crystal	space group	system	functional	remark	result
Cd2Hg2SSe3	P3m1, no. 156	-	SCAN+rVV10	-	computed energy separation between the highest filled and lowest empty states 0.000 eV
Fr2NaTlCl6	Fm-3m	Li substituting for Na, 1 in 4	HSE06	-	computed energy separation between the highest filled and lowest empty states 3.116 eV
InGa4NAs4	Cm, no. 8	neutral indium antisite on the gallium site (site 3 of 4), simulation box of 30 atoms	r2SCAN+D3(BJ)	-	computed energy separation between the highest filled and lowest empty states 0.000 eV
NaCrSi2O6	C2/c, no. 15	neutral sodium antisite on the chromium site, simulation box of 40 atoms	DD-r2SCANH	-	computed energy separation between the highest filled and lowest empty states 2.724 eV; total spin magnetic moment of the cell 7 Bohr magnetons; largest on-site spin moment 2.529 Bohr magnetons
MgVO2	C2/m, no. 12	yttrium at the magnesium position, 1 of 8 replaced	LDA (VWN)	doubtful: the moment doesn't fit the electron count, so bands are partly filled on this k-mesh	computed energy separation between the highest filled and lowest empty states 0.000 eV
BaV3O8	P2_1/m, no. 11	lanthanum at the barium position, 1 of 4 replaced	HSE06	-	computed energy separation between the highest filled and lowest empty states 0.508 eV; total spin magnetic moment of the cell 5 Bohr magnetons; largest on-site spin moment 0.834 Bohr magnetons
In2Te3	Cm, no. 8	antimony at the tellurium position (3-fold site), 1 of 21 replaced	HSE06	-	computed energy separation between the highest filled and lowest empty states 0.000 eV
V2WMoTe8	P3m1, no. 156	neutral vanadium vacancy (site 1 of 2), simulation box of 48 atoms	HSE06	doubtful: the moment doesn't fit the electron count, so bands are partly filled on this k-mesh	computed energy separation between the highest filled and lowest empty states 0.000 eV; total spin magnetic moment of the cell 5.5 Bohr magnetons; largest on-site spin moment 1.412 Bohr magnetons
Ta2RuSi2	C2/m, no. 12	aluminum at the silicon position, 1 of 12 replaced	r2SCAN	-	computed energy separation between the highest filled and lowest empty states 0.000 eV
Cd2Sn2As3Sb	C2, no. 5	-	GAM	-	computed energy separation between the highest filled and lowest empty states 0.019 eV
CdHg3Te4	P-4m2, no. 115	gallium at the mercury position (site 2 of 2), 1 of 12 replaced	HSE06	-	computed energy separation between the highest filled and lowest empty states 0.000 eV
Hg7SeTe6	Cm, no. 8	neutral mercury vacancy (site 3 of 7), simulation box of 42 atoms	HSE06	doubtful: the run may have ended in a false, metastable or unconverged electronic or spin state	computed energy separation between the highest filled and lowest empty states 0.000 eV
In4NPAs2	Pmm2	-	HSE06	-	computed energy separation between the highest filled and lowest empty states 0.000 eV
Ga5NPAs3	Cm, no. 8	-	LDA	-	computed energy separation between the highest filled and lowest empty states 0.000 eV
In2Al2AsSb3	Cm, no. 8	neutral arsenic antisite on the aluminum site (site 2 of 4), simulation box of 48 atoms	HSE06	-	computed energy separation between the highest filled and lowest empty states 0.000 eV; total spin magnetic moment of the cell 0.000 Bohr magnetons; largest on-site spin moment 0.000 Bohr magnetons
Pb4SnSe2Te3	Fmm2, no. 42	antimony at the lead position (site 3 of 4), 1 of 12 replaced	HSE06	-	computed energy separation between the highest filled and lowest empty states 0.000 eV